First-principles data

monoclinic Mg2ZnO3 [#12] by GGA-PBEsol => V/N 9 A^3/atom
NaMgZnBO3Br2 [R3] by vdW-DF-cx (remark: doubtful) => harmonic mean of the directional hole effective masses 3.362 mₑ
tetragonal Ta2Pd3Ag [#99] by BEEF-vdW => E_f -0.2 eV/atom
rhombohedral Li2NaInCl6 [#146], -1.6% biaxial strain parallel to (10-10) by r2SCAN meta-GGA => strain energy per atom 1.785 meV atom⁻¹, mean in-plane stress σ_∥ (positive = tensile) -0.821 GPa
Ba2SH2 [I4/mmm] by GGA-PBEsol (remark: without LO-TO splitting) => top zone-centre optical mode 897 cm-1
cubic TiAuZnAl [#216] by r2SCAN+SOC => V/N 16 A^3/atom
hexagonal LaPtGa [#194] by PBEsol+SOC => calculated bandgap 0.0 eV
monoclinic CuIrS2 [#11] by GGA-PBEsol => electron band mass 0.36 mₑ
LaScP [I4/mmm] by GGA-PBEsol => near-Fermi-level density of states (DOS, window half-width ≈ 0.2 eV) 1.335 states/eV per atom, arithmetic mean of the Voigt and Reuss shear moduli 30.33 GPa, Hill-averaged Young's modulus 80.16 GPa, C11 113.9 GPa, C12 49.80 GPa, C13 55.99 GPa
cubic Ba2AuCu [#225] by GGA-PBEsol => V/N 29 A^3/atom
cubic SnCuGe [#216] by PET-OMat-S (machine-learned potential) (remark: without LO-TO splitting) => top zone-centre optical mode 146 cm-1
rhombohedral Ba2CoAl [#160] by GGA-PBEsol => bulk modulus B_0 17 GPa
rhombohedral CdZn3S3Se [#160], in the MgZn3S3Se lattice by GGA-PBEsol (remark: doubtful) => ε_s 9
monoclinic KRbTiF4Cl2 [#8] by HSE06 hybrid DFT => average distance from Rb to its 4 nearest neighbors 2.944 Å, average distance from K to its 4 nearest neighbors 2.821 Å
Hf2ZnCd [P4/mmm] by r2SCAN meta-GGA => mean Fermi velocity ⟨v_F⟩ 4.015 10⁵ m/s, isotropically averaged Drude plasma energy 4.663 eV, ω_p (basal plane) 4.968 eV, c-axis Drude plasma frequency 3.983 eV, ρ_0λ averaged over transport directions 11.77 10⁻¹⁶ Ω m², basal-plane ρλ 9.731 10⁻¹⁶ Ω m²
monoclinic KPS [#11] by SevenNet-0 (machine-learned potential) => V/N 29 A^3/atom